Simulation summary

We ran HSE06 on triclinic Ba₂CuMgMn₂F₁₄ (P1̄) and found that its computed smallest direct band-gap energy Eg,dir is 3.69 eV.

When tetragonal Rb₂KMnF₆ (I4/m) is calculated with HSE06, the computed smallest direct band-gap energy Eg,dir is 3.72 eV.